| Crystal | Case | Functional | Remark | Result |
|---|---|---|---|---|
| amorphous In-Zn oxide (In:Zn = 1:1) | O atom (bonded to 3 In and 1 Zn at 2.10 to 2.28 Å) (the higher in coupling of 2 such), defect-free, quenched sample 1 | r²SCAN | such values missed their lab check; a learned potential made the glass | quadrupole coupling C_Q of ¹⁷O -2.20 MHz; field-gradient asymmetry η 0.51 |
| In-Ga-Zn oxide (amorphous, 2:2:1 metal atomic ratio) | O atom (bonded to 3 Ga at 1.85 to 2.05 Å), sample 3, generated by quenching, no defect introduced | LAK on r²SCAN geometries | such values missed their lab check; a learned potential made the glass | quadrupole coupling C_Q of ¹⁷O 5.09 MHz |
| amorphous Ga-Zn-O with Ga:Zn = 5:1 | O atom (bonded to 3 Ga; 3.59 Å from the defect) at an O vacancy holding one H (charge +1; as H on metal; the missing O was bonded to 3 Ga; nearest metals Ga at 1.8 Å, Ga at 2.0 Å, Ga at 2.0 Å, Zn at 3.2 Å and Ga at 3.4 Å) | HSE06 on r²SCAN geometries | such values missed their lab check; a learned potential made the glass; includes a lasting rearrangement of the glass | quadrupole coupling C_Q of ¹⁷O -3.92 MHz |
| In-Ga-Zn oxide (amorphous, 1:3:2 metal atomic ratio) | O atom (bonded to 2 Ga and 1 Zn; 2.60 Å from the defect) at an O vacancy holding two H (charge 0; as two H on metals; the missing O was bonded to 1 In, 1 Ga and 2 Zn; nearest metals Zn at 1.7 Å, Ga at 1.9 Å, Zn at 2.3 Å, In at 2.4 Å and Zn at 3.5 Å) | HSE06 on r²SCAN geometries | such values missed their lab check; a learned potential made the glass | quadrupole coupling C_Q of ¹⁷O 5.13 MHz |
| In-Ga-Zn oxide (amorphous, 5:1:6 metal atomic ratio) | O atom (bonded to 1 In and 3 Zn; 3.74 Å from the defect) at interstitial H (charge -1; as H on metal; nearest metals Zn at 1.6 Å, In at 2.0 Å, Zn at 3.0 Å, Ga at 3.1 Å and Zn at 3.2 Å) | LAK on r²SCAN geometries | such values missed their lab check; a learned potential made the glass; usually not the lowest form at this charge | quadrupole coupling C_Q of ¹⁷O -2.61 MHz |
| In-Ga-Zn oxide (amorphous, 2:1:1 metal atomic ratio) | O atom (bonded to 1 Ga and 2 Zn; to 1 Ga and 3 Zn without the defect; 3.82 Å from the defect) at interstitial H (charge +1; as a hydroxyl; nearest metals Zn at 2.4 Å, Ga at 2.5 Å, In at 2.6 Å, In at 2.7 Å and In at 2.7 Å) | HSE06 on r²SCAN geometries | such values missed their lab check; a learned potential made the glass | quadrupole coupling C_Q of ¹⁷O 3.90 MHz |
| InGaZnO$_4$ quenched into the amorphous state at 270 K ps⁻¹ | O atom (bonded to 3 In and 1 Zn; 2.85 Å from the defect) at interstitial H (charge +1; as a hydroxyl; nearest metals In at 2.4 Å, In at 2.6 Å, Zn at 2.8 Å, Zn at 2.8 Å and Ga at 2.8 Å) | r²SCAN | such values missed their lab check; a learned potential made the glass | quadrupole coupling C_Q of ¹⁷O 3.89 MHz; field-gradient asymmetry η 0.12 |
| amorphous In-Zn-O with In:Zn = 1:3 | O atom (bonded to 1 In and 3 Zn; 2.63 Å from the defect) at an O vacancy holding two H (charge 0; as two H on metals; the missing O was bonded to 3 In and 1 Zn; nearest metals In at 2.1 Å, Zn at 2.1 Å, In at 2.2 Å, In at 2.6 Å and Zn at 2.9 Å) | r²SCAN | such values missed their lab check; a learned potential made the glass | quadrupole coupling C_Q of ¹⁷O 2.57 MHz; field-gradient asymmetry η 0.70 |
| In$_2$O$_3$ in the amorphous phase | O atom (of a hydroxyl; neighbours In at 2.12 Å (which has 6 O), In at 2.31 Å (6 O); H at 0.988 Å; 0.99 Å from the defect) at interstitial H (charge -1; as a hydroxyl; nearest metals In at 2.6 Å, In at 2.6 Å, In at 2.8 Å, In at 2.9 Å and In at 3.0 Å) | HSE06 on r²SCAN geometries | such values missed their lab check; a learned potential made the glass; it may ionize in a larger cell; metals trap two of the electrons, and in HSE06 such forms are almost never as stable as charge +1; includes a lasting rearrangement of the glass | quadrupole coupling C_Q of ¹⁷O -3.95 MHz; field-gradient asymmetry η 0.76 |
| amorphous In-Ga-O with In:Ga = 1:1 | O atom (bonded to 1 In and 2 Ga; 2.84 Å from the defect) at an O vacancy holding one H (charge -1; as H on metal; the missing O was bonded to 3 In; nearest metals In at 1.7 Å, In at 1.9 Å, In at 2.4 Å, Ga at 3.4 Å and In at 3.4 Å) | HSE06 on r²SCAN geometries | such values missed their lab check; a learned potential made the glass; metals trap two of the electrons, and in HSE06 such forms are almost never as stable as charge +1 | quadrupole coupling C_Q of ¹⁷O 5.98 MHz |
| amorphous In-Ga-Zn oxide (In:Ga:Zn = 4:1:1) | O atom (bonded to 2 In and 1 Ga; to 3 In and 1 Ga without the defect; 3.87 Å from the defect) at interstitial H (charge -1; as a hydroxyl; nearest metals In at 2.4 Å, Zn at 2.6 Å, In at 2.8 Å, In at 2.8 Å and In at 3.1 Å) | r²SCAN | such values missed their lab check; a learned potential made the glass; metals trap two of the electrons, and in HSE06 such forms are almost never as stable as charge +1; includes a lasting rearrangement of the glass | quadrupole coupling C_Q of ¹⁷O 5.18 MHz; field-gradient asymmetry η 0.63 |
| amorphous In-Ga-Zn oxide (In:Ga:Zn = 1:3:6) | O atom (bonded to 1 In, 1 Ga and 2 Zn; to 1 In, 1 Ga and 1 Zn without the defect; 2.70 Å from the defect) at an O vacancy holding two H (charge 0; as two H on metals; the missing O was bonded to 1 In, 1 Ga and 2 Zn; nearest metals Ga at 1.8 Å, Zn at 1.8 Å, Zn at 2.5 Å, In at 2.9 Å and Zn at 3.5 Å) | r²SCAN | such values missed their lab check; a learned potential made the glass; includes a lasting rearrangement of the glass | quadrupole coupling C_Q of ¹⁷O 3.76 MHz; field-gradient asymmetry η 0.37 |